First-principles data

interstitial F at the (10 -6 -4 1)/(8 -6 -2 -9) asymmetric grain boundary (70°) of hcp Ru, MLIP stability rank 26/79 (rank 1 most stable), solute coverage 0.99 atoms/nm² by r²SCAN (remark: it moved off that site as it relaxed) => shortest F-Ru distance 2.12 Å, Bader charge of the F solute -0.73 e, Voronoi volume of the F solute 12.9 Å³